Simulation summary

Q: What does band alignment (HSE06, as a correction to r2SCAN+rVV10) give for KBaBi(BO₃)₂(001) (space group C2/m, no. 12) (against: Si)?
A: The ΔE_c relative to Si (HSE06, lowest-energy surface) is 3.98 eV, the HSE06 valence band offset E_v(Si) − E_v(material) for the most stable surface is -0.84 eV and the HSE06 limiting injection barrier from Si is -0.84 eV.

Q: What does band alignment (HSE06, as a correction to r2SCAN+rVV10) give for rock-salt lithium iodide(100) (against: Si)?
A: The ΔE_c relative to Si (HSE06, lowest-energy surface) is 3.17 eV, the HSE06 valence band offset E_v(Si) − E_v(material) for the most stable surface is 1.00 eV and the HSE06 limiting injection barrier from Si is 1.00 eV.